{"compound": "Ba1 O8 Pt1 S2", "space_group": "C2/m", "method": "r2SCAN", "electric field gradient V_zz at Ba [×10²¹ V/m²]": -7.16, "EFG asymmetry parameter η at the Ba site": 0.14, "abs(C_Q) for Ba [MHz]": 40.8, "max. NQR freq. (Ba) [MHz]": 20.5, "electric field gradient V_zz at S [×10²¹ V/m²]": -2.96, "EFG asymmetry parameter η at the S site": 0.51}
{"compound": "Cr1 Fe1 Mn1", "space_group": "P3̄m1", "method": "r2SCAN", "electric field gradient V_zz at Cr [×10²¹ V/m²]": -1.21, "EFG asymmetry parameter η at the Cr site": 0.00, "abs(C_Q) for Cr [MHz]": 4.38, "max. NQR freq. (Cr) [MHz]": 2.19, "electric field gradient V_zz at Mn [×10²¹ V/m²]": -1.27, "EFG asymmetry parameter η at the Mn site": 0.00}
{"compound": "Ba1 In1 O6 Os1", "space_group": "P312", "method": "r2SCAN", "electric field gradient V_zz at Ba [×10²¹ V/m²]": 0.98, "EFG asymmetry parameter η at the Ba site": 0.01, "abs(C_Q) for Ba [MHz]": 5.60, "max. NQR freq. (Ba) [MHz]": 2.80, "electric field gradient V_zz at In [×10²¹ V/m²]": 4.62, "EFG asymmetry parameter η at the In site": 0.14}
{"compound": "Br4 In1 Na3", "space_group": "P2/c", "method": "r2SCAN+rVV10", "electric field gradient V_zz at In [×10²¹ V/m²]": 1.03, "EFG asymmetry parameter η at the In site": 0.23, "abs(C_Q) for In [MHz]": 19.2, "max. NQR freq. (In) [MHz]": 3.19}
{"compound": "In2 K2 O6 Sn1", "space_group": "C2/m", "method": "r2SCAN", "electric field gradient V_zz at K [×10²¹ V/m²]": -4.04, "EFG asymmetry parameter η at the K site": 0.12, "abs(C_Q) for K [MHz]": 5.90, "max. NQR freq. (K) [MHz]": 2.96, "electric field gradient V_zz at In [×10²¹ V/m²]": 7.69, "EFG asymmetry parameter η at the In site": 0.12}
{"compound": "Eu1 N7 Si4 Y1", "space_group": "P6₃mc", "method": "r2SCAN", "electric field gradient V_zz at Eu [×10²¹ V/m²]": 0.47, "EFG asymmetry parameter η at the Eu site": 0.00, "abs(C_Q) for Eu [MHz]": 10.3, "max. NQR freq. (Eu) [MHz]": 3.09, "electric field gradient V_zz at Y [×10²¹ V/m²]": -1.57, "EFG asymmetry parameter η at the Y site": 0.00}
{"compound": "C7H8ClNOZn", "space_group": "P212121", "method": "r2SCAN+rVV10", "electric field gradient V_zz at Cl [×10²¹ V/m²]": 12.0, "EFG asymmetry parameter η at the Cl site": 0.18, "abs(C_Q) for Cl [MHz]": 23.7, "max. NQR freq. (Cl) [MHz]": 11.9}
{"compound": "Al1 In3 Sc12", "space_group": "P4/mmm", "method": "r2SCAN", "electric field gradient V_zz at Al [×10²¹ V/m²]": -0.26, "EFG asymmetry parameter η at the Al site": 0.00, "abs(C_Q) for Al [MHz]": 0.930, "max. NQR freq. (Al) [MHz]": 0.279}
{"compound": "Ba2PoF2", "space_group": "I4/mmm", "method": "r2SCAN+rVV10", "electric field gradient V_zz at Ba [×10²¹ V/m²]": 5.38, "EFG asymmetry parameter η at the Ba site": 0.00, "abs(C_Q) for Ba [MHz]": 30.7, "max. NQR freq. (Ba) [MHz]": 15.3, "electric field gradient V_zz at Po [×10²¹ V/m²]": 6.88, "EFG asymmetry parameter η at the Po site": 0.00}
{"compound": "Dy1 Te2 Tl1", "space_group": "R3̄m", "method": "r2SCAN+rVV10", "electric field gradient V_zz at Tl [×10²¹ V/m²]": -3.27, "EFG asymmetry parameter η at the Tl site": 0.00, "electric field gradient V_zz at Te [×10²¹ V/m²]": 3.51, "EFG asymmetry parameter η at the Te site": 0.00}
{"compound": "Al2 Ga2 Sn1", "space_group": "I4/mmm", "method": "r2SCAN", "electric field gradient V_zz at Ga [×10²¹ V/m²]": -4.26, "EFG asymmetry parameter η at the Ga site": 0.00, "abs(C_Q) for Ga [MHz]": 17.6, "max. NQR freq. (Ga) [MHz]": 8.81, "electric field gradient V_zz at Al [×10²¹ V/m²]": -0.07, "EFG asymmetry parameter η at the Al site": 0.00}
{"compound": "CaAg2PuS4", "space_group": "I-4m2", "method": "r2SCAN", "electric field gradient V_zz at Ca [×10²¹ V/m²]": 1.32, "EFG asymmetry parameter η at the Ca site": 0.02, "abs(C_Q) for Ca [MHz]": 1.31, "max. NQR freq. (Ca) [MHz]": 0.280}
{"compound": "Be1 Cs2 Se2", "space_group": "Cmmm", "method": "r2SCAN+rVV10", "electric field gradient V_zz at Cs [×10²¹ V/m²]": 2.37, "EFG asymmetry parameter η at the Cs site": 0.60, "abs(C_Q) for Cs [MHz]": 0.196, "max. NQR freq. (Cs) [MHz]": 0.041, "electric field gradient V_zz at Be [×10²¹ V/m²]": -1.29, "EFG asymmetry parameter η at the Be site": 0.00}
{"compound": "washing soda (Na₂CO₃·10H₂O)", "method": "r2SCAN+rVV10", "electric field gradient V_zz at C [×10²¹ V/m²]": 3.05, "EFG asymmetry parameter η at the C site": 0.10}
{"compound": "As1 Ca1 Fe2 P1", "space_group": "I4mm", "method": "r2SCAN", "electric field gradient V_zz at As [×10²¹ V/m²]": -3.12, "EFG asymmetry parameter η at the As site": 0.57, "abs(C_Q) for As [MHz]": 23.4, "max. NQR freq. (As) [MHz]": 12.3, "electric field gradient V_zz at P [×10²¹ V/m²]": -0.79, "EFG asymmetry parameter η at the P site": 0.79}
{"compound": "LiBa2NpO6", "space_group": "C2/m", "method": "r2SCAN", "electric field gradient V_zz at Li [×10²¹ V/m²]": 0.005, "EFG asymmetry parameter η at the Li site": 0.08, "abs(C_Q) for Li [MHz]": 0.0050, "max. NQR freq. (Li) [MHz]": 0.0025, "electric field gradient V_zz at Ba [×10²¹ V/m²]": -0.96, "EFG asymmetry parameter η at the Ba site": 0.73}
{"compound": "Ca1 Cu1 Ge2 Mg1", "space_group": "I4̄m2", "method": "r2SCAN", "electric field gradient V_zz at Ca [×10²¹ V/m²]": 0.66, "EFG asymmetry parameter η at the Ca site": 0.00, "abs(C_Q) for Ca [MHz]": 0.656, "max. NQR freq. (Ca) [MHz]": 0.141, "electric field gradient V_zz at Mg [×10²¹ V/m²]": -0.79, "EFG asymmetry parameter η at the Mg site": 0.00}
{"compound": "C₁₉H₁₄NOPS", "space_group": "P1̄", "method": "r2SCAN+rVV10", "electric field gradient V_zz at P [×10²¹ V/m²]": 2.86, "EFG asymmetry parameter η at the P site": 0.61, "electric field gradient V_zz at O [×10²¹ V/m²]": 8.14, "EFG asymmetry parameter η at the O site": 0.12, "abs(C_Q) for O [MHz]": 5.04, "max. NQR freq. (O) [MHz]": 1.51}
{"compound": "Cu1 Pd2 Zr3", "space_group": "P4/mmm", "method": "r2SCAN", "electric field gradient V_zz at Pd [×10²¹ V/m²]": -3.98, "EFG asymmetry parameter η at the Pd site": 0.00, "abs(C_Q) for Pd [MHz]": 63.5, "max. NQR freq. (Pd) [MHz]": 19.1, "electric field gradient V_zz at Cu [×10²¹ V/m²]": 1.62, "EFG asymmetry parameter η at the Cu site": 0.00}
{"compound": "Mn1 Ru2 V5", "space_group": "I4/mmm", "method": "r2SCAN", "electric field gradient V_zz at Mn [×10²¹ V/m²]": 2.35, "EFG asymmetry parameter η at the Mn site": 0.00, "abs(C_Q) for Mn [MHz]": 18.8, "max. NQR freq. (Mn) [MHz]": 5.63, "electric field gradient V_zz at Ru [×10²¹ V/m²]": -1.27, "EFG asymmetry parameter η at the Ru site": 0.00}
{"compound": "F1 O2 Rb5", "space_group": "Cmcm", "method": "r2SCAN+rVV10", "electric field gradient V_zz at O [×10²¹ V/m²]": -0.69, "EFG asymmetry parameter η at the O site": 0.58, "abs(C_Q) for O [MHz]": 0.427, "max. NQR freq. (O) [MHz]": 0.121, "electric field gradient V_zz at F [×10²¹ V/m²]": 0.81, "EFG asymmetry parameter η at the F site": 0.84}
{"compound": "Ge2 Pd1 Rh3", "space_group": "Pmc2₁", "method": "r2SCAN", "electric field gradient V_zz at Pd [×10²¹ V/m²]": -2.08, "EFG asymmetry parameter η at the Pd site": 0.67, "abs(C_Q) for Pd [MHz]": 33.3, "max. NQR freq. (Pd) [MHz]": 9.30}
{"compound": "Ge2 In1 La1", "space_group": "P4/mmm", "method": "r2SCAN", "electric field gradient V_zz at La [×10²¹ V/m²]": -4.11, "EFG asymmetry parameter η at the La site": 0.00, "abs(C_Q) for La [MHz]": 20.5, "max. NQR freq. (La) [MHz]": 4.39, "electric field gradient V_zz at In [×10²¹ V/m²]": 7.69, "EFG asymmetry parameter η at the In site": 0.00}
{"compound": "Cu1 Ge1 Ni1 Sr1", "space_group": "R3m", "method": "r2SCAN", "electric field gradient V_zz at Ge [×10²¹ V/m²]": 9.85, "EFG asymmetry parameter η at the Ge site": 0.00, "abs(C_Q) for Ge [MHz]": 46.7, "max. NQR freq. (Ge) [MHz]": 7.78}
{"compound": "Br6 Cd1 Cs1 Rh1", "space_group": "P312", "method": "r2SCAN+rVV10", "electric field gradient V_zz at Cs [×10²¹ V/m²]": -6.94, "EFG asymmetry parameter η at the Cs site": 0.00, "abs(C_Q) for Cs [MHz]": 0.576, "max. NQR freq. (Cs) [MHz]": 0.123, "electric field gradient V_zz at Cd [×10²¹ V/m²]": 2.52, "EFG asymmetry parameter η at the Cd site": 0.00}
{"compound": "PbLaBr5", "space_group": "P21/m", "method": "r2SCAN+rVV10", "electric field gradient V_zz at Pb [×10²¹ V/m²]": 7.66, "EFG asymmetry parameter η at the Pb site": 0.28, "electric field gradient V_zz at La [×10²¹ V/m²]": -4.62, "EFG asymmetry parameter η at the La site": 0.79, "abs(C_Q) for La [MHz]": 23.0, "max. NQR freq. (La) [MHz]": 4.60}
{"compound": "Ca1 Pd1 Sr1 Zn1", "space_group": "R3m", "method": "r2SCAN+rVV10", "electric field gradient V_zz at Sr [×10²¹ V/m²]": -1.22, "EFG asymmetry parameter η at the Sr site": 0.00, "abs(C_Q) for Sr [MHz]": 8.99, "max. NQR freq. (Sr) [MHz]": 1.50, "electric field gradient V_zz at Ca [×10²¹ V/m²]": 0.23, "EFG asymmetry parameter η at the Ca site": 0.00}
{"compound": "As4 Be2 Si1 Sn1", "space_group": "I4̄", "method": "r2SCAN", "electric field gradient V_zz at Sn [×10²¹ V/m²]": -0.54, "EFG asymmetry parameter η at the Sn site": 0.00, "electric field gradient V_zz at Si [×10²¹ V/m²]": 0.45, "EFG asymmetry parameter η at the Si site": 0.00, "electric field gradient V_zz at As [×10²¹ V/m²]": -18.3, "EFG asymmetry parameter η at the As site": 0.60}
{"compound": "CaBO2(OH)", "space_group": "P21", "method": "r2SCAN", "electric field gradient V_zz at Ca [×10²¹ V/m²]": 2.58, "EFG asymmetry parameter η at the Ca site": 0.17, "abs(C_Q) for Ca [MHz]": 2.54, "max. NQR freq. (Ca) [MHz]": 0.543, "electric field gradient V_zz at H [×10²¹ V/m²]": 3.65, "EFG asymmetry parameter η at the H site": 0.11}
{"compound": "Cs1 Se4 Ti1 Y1", "space_group": "P2₁/m", "method": "r2SCAN+rVV10", "electric field gradient V_zz at Cs [×10²¹ V/m²]": -5.00, "EFG asymmetry parameter η at the Cs site": 0.90, "abs(C_Q) for Cs [MHz]": 0.415, "max. NQR freq. (Cs) [MHz]": 0.081, "electric field gradient V_zz at Y [×10²¹ V/m²]": 6.02, "EFG asymmetry parameter η at the Y site": 0.86}
{"compound": "Mo1 Ti1", "space_group": "Cmmm", "method": "r2SCAN", "electric field gradient V_zz at Ti [×10²¹ V/m²]": -2.16, "EFG asymmetry parameter η at the Ti site": 0.09, "abs(C_Q) for Ti [MHz]": 12.9, "max. NQR freq. (Ti) [MHz]": 2.76, "electric field gradient V_zz at Mo [×10²¹ V/m²]": 10.0, "EFG asymmetry parameter η at the Mo site": 0.74}
{"compound": "TlAgCd2Cl8", "space_group": "P2/m", "method": "r2SCAN+rVV10", "electric field gradient V_zz at Tl [×10²¹ V/m²]": 18.4, "EFG asymmetry parameter η at the Tl site": 0.11, "electric field gradient V_zz at Ag [×10²¹ V/m²]": 1.10, "EFG asymmetry parameter η at the Ag site": 0.16, "electric field gradient V_zz at Cd [×10²¹ V/m²]": 4.60, "EFG asymmetry parameter η at the Cd site": 0.53}